Computed values

Q: What does HSE06 hybrid DFT give for orthorhombic Ga₂Sc₅Si (Fmmm)?
A: The electronic density of states near the Fermi level (within about 0.4 eV) is 0.692 states/eV per atom.

Q: What does HSE06 hybrid DFT give for substitutional Se on the C site in AlCNb₂ MAX phase (P6₃/mmc) (1 in 8)?
A: The electronic density of states near the Fermi level (within about 0.4 eV) is 0.330 states/eV per atom.

Task: estimate the DFT-LDA result for the (10-10) surface of ScCoGe (P-62m) (16.5 Å film).
Answer: work function φ 3.74 eV

Task: estimate the r2SCAN meta-GGA result for a neutral Pd self-interstitial in cubic Ca₆IrPdSr₂ (Fm3̄m) (30-atom cell, from the pure elements).
Answer: energy of formation -0.87 eV